SiMe4 adsorbed on bare TiN(100) (not dissociated, surface concentration 0.86E14 cm-2) was studied in r2SCAN+rVV10, where its shortest bond from adsorbate H to surface Ti equals 2.44 Å.